Q: What does r2SCAN+rVV10 give for the band of the C-H stretch of CH bonded to two C (5 modes per cell) at the reacting site after the step Si-H* + SiPh(OMe)3 → Si-SiPh(OMe)2* + MeOH on Si(100)-(2×1), with one H on each dimer atom (1.2 nm² cell) (remark: the product may have lower forms)?
A: The mean harmonic wavenumber weighted by IR intensity is 3165 cm-1, the anharmonic frequency (Morse estimate) is 3038 cm-1 and the vibrational wavenumber in the harmonic approximation with hydrogen exchanged for deuterium is 2344 cm-1.